Compound & System & Theory & Remark & Anharmonic frequency (Morse estimate) [cm^-1] \\
\hline
amorphous InGaZnO4 surface with 6.9 OH groups per nm² & band of the O-H stretch of weakly hydrogen-bonded OH bonded to two Zn (one mode per cell) at the reacting site before the step O-H* + O-MoO2Cl* → (O)2MoO2* + HCl (earlier: MoO2Cl2 binds at O-H and loses Cl as HCl), A_cell = 1.2 nm² & r2SCAN+rVV10 & such values missed their lab check in r2SCAN+rVV10; one small patch, and a learned potential made the glass; rough for a hydrogen-bonded group & 3530 \\
α-cristobalite SiO2(101) with 4.9 single silanols per nm² & band of the O-H stretch of weakly hydrogen-bonded OH bonded to Al and Si (one mode per cell) at the reacting site after the step O-SiMe3* + AlMe2(OiPr) → O-AlMe(OiPr)* + SiMe4 (earlier: SiMe3(NMe2) binds at O-H and loses NMe2 as HNMe2), 1.6 nm² cell & r2SCAN+rVV10 & such values missed their lab check in r2SCAN+rVV10; the product may have lower forms; rough for a hydrogen-bonded group & 3415 \\
amorphous Al2O3 surface with 7.2 OH groups per nm² & band of the O-H stretch of hydrogen-bonded OH bonded to two Al (the higher in wavenumber of 2 such; one mode per cell) at the reacting site after the step O-H* + HfCl4 → O-HfCl3* + HCl, A_cell = 1.1 nm² & r2SCAN+rVV10 & such values missed their lab check in r2SCAN+rVV10; one small patch, and a learned potential made the glass; other bonds also changed, which the equation doesn't show; the product may have lower forms; rough for a hydrogen-bonded group & 3274 \\
hydroxylated h-La2O3(0001) slab carrying 10.0 OH groups per nm² & band of the O-H stretch of weakly hydrogen-bonded OH bonded to Hf and two La (one mode per cell) at the reacting site before the step O-H* + O-HfCl3* → (O)2HfCl2* + HCl (earlier: HfCl4 binds at O-H and loses Cl as HCl), A_cell = 1.2 nm² & r2SCAN+rVV10 & such values missed their lab check in r2SCAN+rVV10; one of several forms of this termination; rough for a hydrogen-bonded group & 3507 \\
OH-terminated monoclinic HfO2(001) (7.6 bridging OH nm⁻²) & band of the O-H stretch of hydrogen-bonded OH bonded to two Hf (the lower in wavenumber of 2 such; one mode per cell) at the reacting site after the step O-H* + MoO2Cl2 → O-MoO2Cl* + HCl, A_cell = 1.1 nm² & r2SCAN+rVV10 & such values missed their lab check in r2SCAN+rVV10; the product may have lower forms; rough for a hydrogen-bonded group & 2706 \\